Task: estimate the LAK on r2SCAN geometries result for an O atom (bonded to 3 Ga; 3.65 Å from the defect) at interstitial H (charge +1; as a hydroxyl; nearest metals Zn at 2.4 Å, In at 2.6 Å, In at 2.9 Å, In at 3.1 Å and Ga at 3.2 Å) in InGaZnO4 in a low-density amorphous state at 5.24 g/cm³ (remark: such values missed their lab check; a learned potential made the glass).
Answer: nuclear quadrupole coupling constant C_Q of ¹⁷O 6.05 MHz

Task: estimate the LAK + Boltzmann transport with a constant mean free path result for cubic Cd3In (Pm-3m, No. 221) (crystal structure from r2SCAN) (remark: the same calculation in r2SCAN missed its lab check; the lattice has imaginary phonons at 295 K in one or more functionals).
Answer: normal Hall coefficient at 295 K (low field, negative for n-type conduction) -0.196 ×10⁻¹⁰ m³/C

Task: estimate the PBE0-D3(BJ)/SMD//B3LYP-D4 result for the aqueous cleavage of the Si-O bond of SiF3-OGe(OH)3 (a cluster model of SiGe's oxide) by water (helped by H3PO4) (3 further explicit waters, etchant at 1 mol/L, associative path) (remark: this method missed its lab check; the change with temperature is unreliable).
Answer: per-bond log10 TST rate (rate in s⁻¹) for 1 M etchant at T = 80 °C 4.7 and per-bond log10 TST rate (rate in s⁻¹) for 1 M etchant at T = 160 °C 3.9

Task: estimate the r2SCAN+rVV10 result for Mo(CO)6 adsorbed on a full inhibitor layer of CF3COOH (bound by CF3COOH → C2OF3* + O* + ½ H2; 3.9 per nm²), less one molecule per cell, on bare Mo(110) (1.54 nm² cell) (remark: not checked against measurements).
Answer: adsorption energy for molecular (undissociated) adsorption, negative if favourable -0.84 eV

Q: What does HSE06 at r2SCAN's lattice give for C on O's site next to interstitial H in monoclinic ZrO2 (P21/c) (charge +1, at a 3-fold site of O, C1 symmetry, local vibrational mode: the 2nd highest of 3, a bend or wag of H across its bond to C)?
A: The mode frequency (harmonic) is 1384 1/cm.

Q: What does optB86b-vdW on r2SCAN geometries give for vacancy-assisted ruthenium migration in cubic CTi (Fm-3m, No. 225) (replacing titanium, with a titanium-site vacancy as its partner) (remark: not checked against measurements; an upper bound; a lower path may be missing; activation energies built on it missed their lab check)?
A: The barrier to long-range 3D migration is 5.08 eV and the E_saddle,max (solute hops) − E_min (solute–vacancy pair) is 4.87 eV.

Task: estimate the r2SCAN on r2SCAN+rVV10 geometries result for a B atom (in BCl2; bonded to 2 Cl, and to N of the surface) of reacted BCl3 (split into BCl2 (on Al and N) and Cl (on Al)) on clean (10-10) surface of AlN (θ = 1.08 nm⁻²) (remark: other products may be lower).
Answer: ground-state q_Bader(B) 2.11 e

Task: estimate the a mean-field microkinetic model on rev-vdW-DF2 (worse than guessing on published processes) result for Ru thermal ALD process RuCp2/H2 on Ru(10-15) (doses: 10 Pa for 2 s then 100 Pa for 10 s, with 5 s purges) (remark: this model missed its lab check; every site acts as a step edge in the model; the precursor already loosens a ligand as it lands; the model has no sink for the precursor's carbon, so any that stays limits growth; self-limited growth, with solid C favoured).
Answer: net growth per cycle (GPC) of Ru at 300 °C 0.16 atoms/nm²

Q: What does harmonic transition-state theory on RPBE//rev-vdW-DF2 give for the reaction SiCl2I2* → SiClI2* + Cl* on Si-terminated NiSi2(111) (remark: a lower path, on which other bonds change too, may exist)?
A: The base-10 logarithm of the per-site reverse rate constant in s⁻¹ at 300 °C and unit coverages is -3.4 and the log10 of the reactive sticking coefficient at 300 °C is -14.9.

Task: estimate the r2SCAN+rVV10 result for the etch step (*Ge)2(*GeH)GeF + HCl(g) → (*Ge)2GeClF + *GeH2 (HCl breaking the Ge-Ge dimer bond) on Ge(100)-(2×1), with one H on each dimer atom (1.28 nm² cell) (remark: not checked against measurements).
Answer: E_ads of the reactant (negative if bound) -0.36 eV and reaction energy from separated reactants to product -0.81 eV

Q: What does ωB97X-D3(BJ) give for the transition state for the gas-phase silylation reaction MoBr4 + SiH4 → Mo(SiH3)Br3 + HBr (triplet channel)?
A: The breaking Mo–Br bond length is 2.66 Å, the order of the breaking molybdenum-bromine bond from Mayer analysis is 0.67, the breaking H–Si bond length is 1.93 Å, the order of the breaking hydrogen-silicon bond from Mayer analysis is 0.20, the length of the forming Mo–Si bond is 2.60 Å and the MBO(Mo···Si) for the bond being formed is 0.80.

Task: estimate the DFT (r2SCAN) result for interstitial B at the Σ3 (112)[1-10] symmetric tilt grain boundary in CsCl-type NiAl (one solute atom per 0.80 nm²) (remark: not checked against measurements).
Answer: solute-induced change in the work of separation per solute atom in the Rice-Wang model, lowest-energy site on either fracture surface (negative = embrittling) -0.62 eV, ΔW_sep per unit area with the solute on its preferred fracture surface, at the most stable site -0.12 J/m² and surface segregation energy from an interstitial site in bulk NiAl, solute at its most stable site on either fracture surface (negative if bound) -2.45 eV